non-crystalline Al₂O₃ layer over a non-crystalline SiO₂ underlayer, Al atom (bonded to 4 O at 1.74 to 1.82 Å; 4.7 Å from the defect's centre; 1.9 Å into the amorphous Al2O3 from the interface) at interstitial H (charge +1; 1.9 Å into the amorphous SiO2 from the interface) in a stack by HSE06 hybrid DFT (remark: one small model of the interface) => q_Al (IAO, ground state) 1.37 e
non-crystalline Al₂O₃ on (001)-oriented In₂O₃ in the bixbyite structure, Al atom (bonded to 5 O at 1.84 to 1.96 Å; 5.8 Å into the amorphous Al2O3 from the interface) in a stack by HSE06 hybrid DFT (remark: one small model of the interface) => q_Al (IAO, ground state) 1.33 e
Al₂O₃-covered, gallium-terminated GaSb(001), Al atom (bonded to 4 O at 1.72 to 1.81 Å; 5.8 Å into the amorphous Al2O3 from the interface) in a stack by HSE06 hybrid DFT (remark: one small model of the interface) => q_Al (IAO, ground state) 1.35 e
interface model of orthorhombic Hf₀.₅Zr₀.₅O₂(100) on a-Al₂O₃, Al atom (bonded to 5 O at 1.77 to 1.95 Å; 4.9 Å into the amorphous Al2O3 from the interface) in a stack by HSE06 hybrid DFT (remark: one small model of the interface; the alloy is an ordered stand-in) => q_Al (IAO, ground state) 1.31 e
Al₂O₃/Al₀.₂₅Ga₀.₇₅N(0001) interface, Al atom (bonded to 3 O at 1.78 to 1.88 Å and 1 N at 1.89 Å; 3.5 Å from the defect's centre; 0.9 Å into the amorphous Al2O3 from the interface at the N face (000-1) of Al0.25Ga0.75N) at an O vacancy (charge +2; 2.9 Å into the amorphous Al2O3 from the interface at the N face (000-1) of Al0.25Ga0.75N) in a stack by HSE06 hybrid DFT (remark: one small model of the interface; the glass has partly ordered; includes a wider rearrangement of the stack; atoms move off their sites) => q_Al (IAO, ground state) 1.26 e
pseudomorphic Al₀.₂₅Ga₀.₇₅As/GaAs(001), Al atom (bonded to 4 As at 2.45 Å; 0.7 Å into the Al0.25Ga0.75As from the interface) in a stack by HSE06 hybrid DFT (remark: one small model of the interface; the alloy is an ordered stand-in) => q_Al (IAO, ground state) 0.31 e
interface model of orthorhombic HfO₂(100) on a-Al₂O₃, Al atom (bonded to 5 O at 1.81 to 1.97 Å; 2.3 Å into the amorphous Al2O3 from the interface) in a stack by HSE06 hybrid DFT (remark: one small model of the interface) => q_Al (IAO, ground state) 1.32 e
amorphous Al2O3 on SnO(001), Al atom (bonded to 5 O at 1.80 to 1.94 Å; 5.2 Å into the amorphous Al2O3 from the interface) in a stack by HSE06 on HSE06+D3(BJ) geometries (remark: one small model of the interface) => q_Al (IAO, ground state) 1.34 e
amorphous Al2O3 on amorphous InGaZnO4, Al atom (bonded to 6 O at 1.85 to 2.04 Å; 2.5 Å into the amorphous Al2O3 from the interface) in a stack by HSE06 hybrid DFT (remark: one small model of the interface) => q_Al (IAO, ground state) 1.25 e
pseudomorphic Al0.25Ga0.75N on GaN(0001), Al atom (bonded to 4 N at 1.89 to 1.90 Å; 6.1 Å into the Al0.25Ga0.75N from the interface at the N face (000-1) of GaN) in a stack by HSE06 hybrid DFT (remark: one small model of the interface; the alloy is an ordered stand-in) => q_Al (IAO, ground state) 1.08 e
Al₂O₃ layer on the 4H-SiC(0001) surface, Al atom (bonded to 6 O at 1.74 to 2.07 Å; 5.8 Å into the amorphous Al2O3 from the interface at the C face (000-1) of 4H-SiC) in a stack by HSE06 hybrid DFT (remark: one small model of the interface) => q_Al (IAO, ground state) 1.28 e
Al₂O₃-covered, gallium-terminated GaAs(001), Al atom (bonded to 5 O at 1.75 to 1.96 Å; 5.5 Å into the amorphous Al2O3 from the interface) in a stack by HSE06 hybrid DFT (remark: one small model of the interface) => q_Al (IAO, ground state) 1.27 e
a-Al₂O₃ on (-201)-oriented β-Ga₂O₃, Al atom (bonded to 4 O at 1.74 to 1.77 Å; 4.8 Å into the amorphous Al2O3 from the interface) in a stack by HSE06 hybrid DFT (remark: one small model of the interface; the glass has partly ordered) => q_Al (IAO, ground state) 1.33 e